Simulation summary

## monoclinic Ga1 Ni2 S3 (Cc), double counting: fixed, kelvin: 600, wavelength: 633
r2SCAN+DMFT at 600 K with no U on the anions and a fixed double counting, paramagnetic, from the conductivity under 0.5 eV results
ħω_p (DMFT, σ(ω) integrated from 0 to 0.5 eV): 3.63 eV